Computed values

compound & theory & remark & migration barrier in the easiest direction minus the bulk's [eV] & migration barrier in the easiest direction minus the bulk's, plus the segregation energy [eV] \\
\hline
diffusion of the pair of substitutional Cu and a vacancy on Ta sites along the (0001) twin boundary in WC-type TaN & r2SCAN & not checked against measurements; not relaxed in its magnetic state & 0.03 & -1.33 \\